Computed values

amorphous In60Ga24Al8Zn8 oxide; r²SCAN+rVV10 (remark: a learned potential made the glass); density: 6.233 g/cm³; Young's modulus E: 116 GPa; average cation coordination number: 5.21; bond length (mean): 2.071 Å; ΔEf: -1.94 eV/atom